DFT results

compound & space group & theory & net magnetic moment [μB per atom] \\
\hline
tetragonal silver metaborate & I-4m2, no. 119 & r2SCAN meta-GGA & 0.00 \\